Simulation summary

Calculations on MnFe5CoGe [Cm] with HSE06 yield a net magnetic moment of 2.4 μB/atom.

With PBEsol, we obtain for ordered Sr0.5Ca0.5Ni2F6 [C2/m] (+2% (001) biaxial strain) a net magnetic moment of 0.4 μB/atom.

With r2SCAN, we obtain for C6H14CuN4O12 [P-1] a net magnetic moment of 0.0 μB/atom.

With HSE06, we obtain for Pt3Ni2Al [Cmmm] a net magnetic moment of 0.5 μB/atom.

Calculations on UNi2P2 [I4/mmm] with rev-vdW-DF2 yield a net magnetic moment of 0.3 μB/atom.

Calculations on VPd2Ge [I4/mmm] with PBEsol (remark: not the ground state) yield a net magnetic moment of 0.3 μB/atom.

Calculations on YbFeIn5 [P4/mmm] with r2SCAN (remark: not the ground state; 4f moments left out) yield a net magnetic moment of 0.3 μB/atom.

With HSE06, we obtain for Mn2Co4AlSn [R-3m] a net magnetic moment of 1.8 μB/atom.

Calculations on FeIr4Zn2Sn [P4/mmm] with r2SCAN yield a net magnetic moment of 0.6 μB/atom.

Calculations on Co4PtNi3 [C2/m] (-0.75% (100) biaxial strain) with PBEsol yield a net magnetic moment of 1.2 μB/atom.

Calculations on vanadium monoselenide (VSe) [P6_3/mmc] with LDA+SOC (remark: not the ground state) yield a net magnetic moment of 1.2 μB/atom.

With SCAN, we obtain for CaFeOTe [P21/m] a net magnetic moment of 0.0 μB/atom.